Simulation summary

CCSD(T)//ωB97X-D3(BJ) run on the gas-phase ion-pair formation e⁻ + iPrNH2 → NHiPr⁺ (rearranged) + H⁻ + e⁻, parent molecule: isopropylamine (remark: not checked against measurements) finished: thermochemical threshold energy at 0 K = 8.42 eV
r2SCAN+rVV10 run on wurtzite AlN with In on 8.33% of the cation sites and Y on 8.33% of the cation sites, stress-free, one quasi-random Al40In4Y4N48 cell, single domain (remark: not checked against measurements) finished: piezoelectric constant e33 = 1.55 C/m², piezoelectric constant e31 = -0.63 C/m², piezoelectric constant e15 = -0.38 C/m², piezoelectric constant e31,f of a clamped film = -1.16 C/m²
LC-ωPBE-D3(BJ)/SMD//B3LYP-D4 run on the aqueous cleavage of the Si-O bond of Si(OH)3-OH by HF, 2 further explicit waters, etchant at 1 mol/L, associative path (remark: this method missed its lab check; the change with temperature is unreliable) finished: log10 of the Eyring rate per bond in s⁻¹ (80 °C, 1 mol/L of etchant) = 0.9
ωB97X-D3(BJ) run on encounter complex of InF₃ and SiCl₂ preceding the gas-phase insertion that yields In(SiCl₂F)F₂, singlet finished: entropy at 298 K and 1 bar relative to the separated reactants = -152.3 J/(mol K), In-Cl distance (additional bond between the two reactants) = 2.38 Å, In-Cl Mayer bond order (additional bond between the two reactants) = 0.70, total Hirshfeld charge on the first reactant's atoms = -0.05 e